Computed values

Q: What does DFT-HSE06 give for a substitutional Cu impurity at the Ca site (Cu_Ca) in α-calcium fluoride (1 in every 8 substituted)?
A: The computed width of the largest electronic gap close to EF is 4.986 eV, the computed occupied-unoccupied gap is 4.986 eV, the net spin magnetisation per cell is 1 μ_B and the maximum site-projected spin moment is 0.850 μ_B.
As measured, undoped CaF2 (Fm-3m) has a band gap of 12.0 eV (298 K).

Task: estimate the mBJ result for a substitutional Os impurity at the Ru site (Os_Ru) in Ta2RuNiSn2 [I-42d, tetragonal] (1 in every 4 substituted).
Answer: computed width of the largest electronic gap close to EF 0.306 eV and computed occupied-unoccupied gap 0.306 eV

Task: estimate the DFT-HSE06 result for Br substituting for I in a sheet of NbO2I (25% Br).
Answer: computed width of the largest electronic gap close to EF 1.920 eV and computed occupied-unoccupied gap 1.920 eV

Q: What does DD-r2SCANH give for Bi substituting for Sn in Sn6SiO8 [F-43m] (16.7% Bi) (remark: doubtful)?
A: The computed width of the largest electronic gap close to EF is 1.031 eV.